Simulation summary

## gaseous Cr(C6H6)(CO)3, name: (benzene)tricarbonylchromium
G0W0@ωB97X-D3(BJ)//ωB97X-D3(BJ) results
remark: not checked against measurements
binding energy of occupied level 13 (counted from the highest, with levels of like energy grouped): 18.3 eV
binding energy of occupied level 14 (counted from the highest, with levels of like energy grouped): 18.4 eV
binding energy of occupied level 15 (counted from the highest, with levels of like energy grouped): 20.6 eV
binding energy of occupied level 16 (counted from the highest, with levels of like energy grouped): 24.6 eV
binding energy of occupied level 17 (counted from the highest, with levels of like energy grouped): 27.5 eV
binding energy of occupied level 18 (counted from the highest, with levels of like energy grouped): 33.5 eV

## gaseous NiF(OH), name: fluoro(hydroxo)nickel
G0W0@ωB97X-D3(BJ)//ωB97X-D3(BJ) results
remark: not checked against measurements
binding energy of occupied level 13 (counted from the highest, with levels of like energy grouped): 17.9 eV
binding energy of occupied level 14 (counted from the highest, with levels of like energy grouped): 18.2 eV
binding energy of occupied level 15 (counted from the highest, with levels of like energy grouped): 30.9 eV
binding energy of occupied level 16 (counted from the highest, with levels of like energy grouped): 35.1 eV

## gaseous PdCl2(cod), name: dichloro(1,5-cyclooctadiene)palladium
G0W0@ωB97X-D3(BJ)//ωB97X-D3(BJ) results
remark: not checked against measurements
binding energy of occupied level 13 (counted from the highest, with levels of like energy grouped): 13.7 eV
binding energy of occupied level 14 (counted from the highest, with levels of like energy grouped): 14.1 eV
binding energy of occupied level 15 (counted from the highest, with levels of like energy grouped): 15.2 eV
binding energy of occupied level 16 (counted from the highest, with levels of like energy grouped): 15.5 eV
binding energy of occupied level 17 (counted from the highest, with levels of like energy grouped): 15.9 eV
binding energy of occupied level 18 (counted from the highest, with levels of like energy grouped): 16.6 eV

## gaseous SiF(NH2)3, name: triaminofluorosilane
G0W0@ωB97X-D3(BJ)//ωB97X-D3(BJ) results
remark: not checked against measurements
binding energy of occupied level 13 (counted from the highest, with levels of like energy grouped): 26.6 eV
binding energy of occupied level 14 (counted from the highest, with levels of like energy grouped): 27.4 eV
binding energy of occupied level 15 (counted from the highest, with levels of like energy grouped): 36.5 eV